Calculated properties

- transfer of one hydrogen atom from Co(CH2CHCH2)(CO)3* to the surface, leaving Co(CH2CHCH)(CO)3*, on CoSi(100) (Co/Si-terminated, 2.6 preadsorbed N(CH3)2/nm²), 1.56 nm² of surface per periodic cell: harmonic transition-state theory on RPBE//rev-vdW-DF2 (remark: an adsorbed state may be short-lived; may be too fast, as any rise to the separated fragments isn't counted; the reactant is unbound in this method, so this means little) 200 °C forward rate constant, log10(k/s⁻¹) 10.4, 300 °C forward rate constant, log10(k/s⁻¹) 11.0, 400 °C forward rate constant, log10(k/s⁻¹) 11.4
- Ga-Zn-O in the amorphous phase (Ga:Zn at. ratio 1:5), O atom (neighbours Zn at 1.77 Å (which has 2 O), Zn at 1.91 Å (4 O), Zn at 1.92 Å (4 O); 3.07 Å from the defect) at an O vacancy (charge +2; the missing O was bonded to 1 Ga and 2 Zn; nearest metals Ga at 1.8 Å, Zn at 2.1 Å, Zn at 2.5 Å, Zn at 3.2 Å and Zn at 3.6 Å), broadened by 1 eV, energy scale aligned to the experimental peak of ZnO: r2SCAN with half a core hole (remark: such values missed their lab check; a learned potential made the glass) photon energy at which the O K-edge absorption cross section first reaches 0.25 Mb 531.26 eV, normalized first moment of the O K-edge XAS spectrum over 528–548 eV 539.00 eV, O K-edge NEXAFS peak position (1st of 3) 535.3 eV, O K-edge photoabsorption peak location (no. 2 of 3) 536.9 eV, energy of the 3rd of 3 peaks in the O K-edge XAS spectrum 547.0 eV
- gaseous SeOF2, name: difluorooxoselenium: binary-encounter-Bethe (BEB) theory on G0W0 levels//ωB97X-D3(BJ) (remark: not checked against measurements) total electron impact ionisation cross-section at 200 eV 6.18 Å², total electron impact ionisation cross-section at 500 eV 3.97 Å², total electron impact ionisation cross-section at 1000 eV 2.49 Å²
- α-cristobalite SiO2(101) slab with 4.9 single Si–OH groups per square nanometer of surface, reaction O-AlMe(OiPr)* + NH3 → O-AlMe(NH2)* + iPrOH (co-reactant's ligand exchange; following O-H* + AlMe2(OiPr) → O-AlMe(OiPr)* + CH4; the grafted Al is bonded to one O and one OH of the surface), calculated in a cell of 1.63 square nanometers: rev-vdW-DF2//r2SCAN+rVV10 (remark: r2SCAN+rVV10 missed its lab check on barriers) intrinsic activation energy (adsorbed state to transition state) 0.63 eV, ΔETS (vs. separated reactants) -0.15 eV, reverse activation energy relative to the adsorbed products 0.02 eV
- loss of CH2CHCH2 from Al(CH3CH(CH2)CH3)(CH2CHCH2)* to give Al(CH3CH(CH2)CH3)* and CH2CHCH2* on the Al-terminated (100) surface of NiAl: rev-vdW-DF2 (remark: this method missed its lab check) activation barrier relative to the adsorbed reactant 0.53 eV
- surface reaction Mo(C6H6)(CO)3* → Mo(cyclo[CCHCHCHCHCH])(CO)3* + H* on Mo(110) precovered to 9.1 × 10¹⁴ NH per cm², 1.75 nm² of surface per periodic cell: harmonic transition-state theory on optB88-vdW//rev-vdW-DF2 (remark: the same calculation in rev-vdW-DF2 missed its lab check on clean surfaces' barriers; the barrier may be too high, as the path starts above the reactants' lowest state; counts from the reactant's rearranged layer; the top may be too high, as its layer is in a higher form than the reactant's; may be too fast, as any rise to the separated fragments isn't counted) log10(sr) at 300 °C, with sr the reactive sticking coefficient without blocking by the layer 0.0
- the second transition state in the aqueous oxidation of the Si-H bond of Si-H at a corner of a ten-atom cage cut from silicon and capped with H, as on a (111) face (a cluster model of silicon) by H2O2 with F⁻, 3 further explicit waters, etchant at 1 mol/L, its parts already together, multistep oxidation; at this point: H-O forms, Si-H breaks, O-O breaks and H transfer: B3LYP-D4/C-PCM r(Si–H_leaving) 1.566 angstrom, imaginary frequency magnitude 683 cm-1
- restructured variant of non-crystalline Si3N4 carrying both NH and F, one impact of a neutral 50 eV Ar atom, incident 30° off normal, on a line 1.59 Å from H 1.0 Å below the top and 1.66 Å from N 1.8 Å below the top, slab at 0 K, depth measured down from the highest host atom, negative above it: r2SCAN molecular dynamics (remark: one trajectory, not a mean; a learned potential made the glass) distance from the projectile to the nearest atom at 27.5 fs 1.54 angstrom, distance from the projectile to the nearest atom at 28.8 fs 1.51 angstrom, distance from the projectile to the nearest atom at 101.9 fs 2.46 angstrom, distance from the projectile to the nearest atom at 247.8 fs 2.45 angstrom, distance from the projectile to the nearest atom at 369.3 fs 2.39 angstrom, distance from the projectile to the nearest atom at 531.3 fs 2.33 angstrom
- Sn [I41/amd], white-tin-type structure, in shear on (010) along [001], other stresses relaxed: r2SCAN minimum acoustic wave modulus ρv_min² (7% shear strain) 5.3 GPa
- a parallel bilayer of GaS sliding from AbbA BccB to AbbA CaaC stacking, at +4% biaxial strain, sites lettered from the bottom, anions in capitals: HSE06-D3(BJ) on r2SCAN+rVV10 geometries (remark: not checked against measurements) change in electrostatic potential difference across the slab (vacuum above minus vacuum below) -16.8 mV, switchable 2D polarization (half the absolute change in out-of-plane dipole moment per unit area) 0.074 pC/m
- adsorbed CH3CHCH on the Si-terminated (111) surface of CoSi2 at a preadsorbed Si coverage of 16.1 atoms nm⁻², 1.12 nm² of surface per periodic cell: optB88-vdW//rev-vdW-DF2 (remark: the same calculation in rev-vdW-DF2 missed its lab check on clean surfaces) E_f (vs. CH4(g), H2(g)) 2.22 eV, weakening of adsorption relative to the clean surface (positive if weaker) -0.02 eV
- ScAl7N8 [Cm, No. 8], B incorporated on the N sublattice, ordered alloy, Wyckoff position 2a, coordinated by 4 Al at an average distance of 1.94 Å: HSE06 (remark: an unsure finite-size correction; a charge may not be stable; the host's gap may be too narrow) (5+/6+) transition level above the valence band 0.87 eV, (5+/6+) transition level below the conduction band 4.48 eV